DFT results

Rb2HgPo (Fm-3m) | r²SCAN+rVV10 shifted to the HSE06 gap | refractive index at long wavelengths: 2.53 | electronic permittivity: 6.42 | refractive index at 589 nm: 3.17 | onset of direct absorption at 1 per μm: 2.40 eV | computed onset above band gap: 0.11 eV | onset of direct absorption at 10 per μm: 2.53 eV
Ac(CN2)Cl (P21/m, #11) | r²SCAN shifted to the HSE06 gap | refractive index at long wavelengths: 2.00 | electronic permittivity: 4.02 | refractive index at 589 nm: 2.05 | birefringence at long wavelengths: 0.395 | birefringence at 589 nm: 0.434 | Abbe number: 34